Computed values

Task: estimate the DD-RSH-CAM result for interstitial N in HfZrO4 [P-1] (an ordered alloy) (remark: a lower state may be missing; a further charge may be stable; this method missed its lab check).
Answer: highest stable charge 3 e

Task: estimate the r2SCAN with HSE06 band edges result for a Cr interstitial (Cr_{i}) in zinc-blende SiC (remark: a lower state may be missing; a further charge may be stable).
Answer: highest stable charge 3 e and lowest stable charge 0.00 e